DFT results

According to DFT (r2SCAN), copper molybdate-III (remark: not the ground state) has a lowest optical phonon at the zone centre (negative if imaginary) of 105.9 cm⁻¹.

At the PET-OMAD-S (machine-learned potential) level, MoSiSb (space group I4mm) shows a lowest optical phonon at the zone centre (negative if imaginary) of 153.6 cm⁻¹.

According to PET-OMat-S (machine-learned potential), half-Heusler PdGdSb has a lowest optical phonon at the zone centre (negative if imaginary) of 128.5 cm⁻¹.

At the PET-OMAD-S (machine-learned potential) level, Pb2SnS2Te (space group P-3m1) shows a lowest optical phonon at the zone centre (negative if imaginary) of 21.23 cm⁻¹.

According to PET-OMat-S (machine-learned potential), Al2GaPAs2 (space group I-4m2) has a lowest optical phonon at the zone centre (negative if imaginary) of 80.41 cm⁻¹.

According to DFT (r2SCAN), HgLaSbO (space group P4/nmm) has a lowest optical phonon at the zone centre (negative if imaginary) of 32.57 cm⁻¹.

At the PET-OMat-S (machine-learned potential) level, cubic perovskite BaMoO3 (space group Pm-3m) shows a lowest optical phonon at the zone centre (negative if imaginary) of 125.9 cm⁻¹.

At the DFT-PBEsol level, PtNi4Hf (space group F-43m) shows a lowest optical phonon at the zone centre (negative if imaginary) of 124.6 cm⁻¹.

According to DFT-PBEsol, Zr6CuP2 (space group P-62m) has a lowest optical phonon at the zone centre (negative if imaginary) of 117.0 cm⁻¹, a resistivity from phonons at 300 K (in the basal plane) of 97.41 μΩ cm, a resistivity from phonons at 300 K (along c) of 42.14 μΩ cm, an electron-phonon coupling constant λ of 0.582 and an electrons' mean free path at 300 K of 2.319 nm.

According to PET-OMat-S (machine-learned potential), CuAgLa2Si2 (space group P-6m2) has a lowest optical phonon at the zone centre (negative if imaginary) of 54.36 cm⁻¹.

At the PET-OMAD-S (machine-learned potential) level, SnGeSSe (space group R3m) shows a lowest optical phonon at the zone centre (negative if imaginary) of 67.65 cm⁻¹.

According to r2SCAN+D3(BJ), ordered PbCaI0.5Br3.5 (space group Cm) has a lowest optical phonon at the zone centre (negative if imaginary) of 22.37 cm⁻¹.